Computed values

HISS run on H interstitial near the Al2O3/Al0.25Ga0.75N(0001) interface, 1.4 Å into the amorphous Al2O3 from interface 1, the Ga face, (0001), of Al0.25Ga0.75N against Al2O3, bonded to 1 H at charge +1, bonded to 1 Al + 1 Ga at charge -1 (remark: one site in one model; shallow levels aren't counted; the defect moves or rebonds away from this site; its depth differs with its charge) finished: stable charge with the Fermi level at the VBM of Al0.25Ga0.75N = 1 e, stable charge with the Fermi level at the CBM of Al0.25Ga0.75N = -1 e
HISS run on near-interface Ga dangling bond backed by three N, Si3N4 on the polar faces of Al0.25Ga0.75N, 0.6 Å into the Al0.25Ga0.75N from interface 1, the metal face, (0001), of Al0.25Ga0.75N against Si3N4 (remark: one site in one model; shallow levels aren't counted; the defect moves or rebonds away from this site) finished: stable charge with the Fermi level at the VBM of Al0.25Ga0.75N = 1 e, stable charge with the Fermi level at the CBM of Al0.25Ga0.75N = -1 e